{"compound": "water-induced Si–O bond scission in aqueous Si(OH)₂F-OSiH₃ (a molecular model of SiO₂)", "system": "1 additional explicit water molecule(s), neat water, associative pathway", "method": "PBE0-D3(BJ)/SMD//B3LYP-D4", "remark": "this method missed its lab check; a structure keeps a stray imaginary mode", "Gibbs free energy change from the separated reactants to the second intermediate, an adduct, at 25 °C [kJ mol⁻¹]": 55.4}
{"compound": "Sn-O bond breaking by H₂O₂(aq), without O-O scission, in SnO₂ modeled as a Sn(OH)₃-OSn(OH)₃ cluster", "system": "3 additional explicit water molecules, 1 M etchant, pathway in which the metal first binds the incoming group", "method": "r2SCAN-D4/SMD//B3LYP-D4", "remark": "this method missed its lab check; includes the metal's uptake of water; the metal may hold too few waters; forms with a further bridge, which can be much lower, were left out", "ΔG(separated reactants → Int2) at 25 °C, with the bond still intact and a new ligand other than water on the metal [kJ mol⁻¹]": -97.4, "Gibbs free energy of TS3 (Sn-O bond cleavage) relative to the separated reactants at 25 °C [kJ mol⁻¹]": -57.7, "ΔG of the product complex vs. separated reactants (25 °C) [kJ mol⁻¹]": -68.6}
{"compound": "H₃PO₄-promoted hydrolytic scission of the Si–O bond of SiF₂-O in the cyclic cluster SiF₂O(SiH₂O)₂ modelling strained SiO₂, in water", "system": "with 3 extra explicit water molecules and 1 M etchant, via an associative route", "method": "r2SCAN-D4/SMD//B3LYP-D4", "remark": "this method missed its lab check", "Gibbs free energy change from the separated reactants to the second intermediate, an adduct, at 25 °C [kJ mol⁻¹]": 23.9, "ΔG‡ for Si-O cleavage with H transfer via TS3 measured from the separated reactants at 25 °C [kJ mol⁻¹]": 23.3}
{"compound": "aqueous cleavage of the Si-O bond of Si(OH)2F-OH by F⁻ with NH4⁺", "system": "3 extra explicit H2O, [preassociated etchant] = 1 M, associative mechanism", "method": "LC-ωPBE-D3(BJ)/SMD//B3LYP-D4", "remark": "this method missed its lab check; a structure keeps a stray imaginary mode", "Gibbs free energy change from the separated reactants to the second intermediate, an adduct, at 25 °C [kJ mol⁻¹]": 47.4}